We ran PBEsol on Mo$_{3}$Si (Pm-3n) (structure type: Cr$_{3}$Si) and found that its lattice constant a is 4.863 Å. When Mo3Si (Pm-3n) is measured, a = 4.89 Å (cubic).

When CaO in the rock-salt structure with Zn occupying 8 of the 16 Ca sites in the cell (stress-free P1 structure, one SQS configuration, axes of the pseudocubic cell with a ≤ b ≤ c) is calculated with PBEsol (remark: not checked against measurements), the lattice constant a is 4.481 Å, the lattice constant b is 4.608 Å, the lattice constant c is 4.685 Å, the volume per formula unit is 24.18 Å³ and the largest deviation of a cell angle from 90° is 0.5 degrees.

We ran LDA on layered hexagonal (held flat) GaN with Ca on 16.7% of the cation sites and Hf on 16.7% of the cation sites (clamped to the wurtzite phase's (0001) plane at 0% biaxial strain, one quasi-random Ga32Ca8Hf8N48 cell) (remark: not checked against measurements) and found that its lattice constant a is 3.318 Å and its lattice constant c is 4.929 Å.

We ran r2SCAN on planar-constrained hexagonal h-ZnS with 16.7% of the cations replaced by Mg (fully relaxed, single Zn$_{40}$Mg$_{8}$S$_{48}$ SQS) (remark: not checked against measurements) and found that its lattice constant a is 3.995 Å and its lattice constant c is 5.823 Å.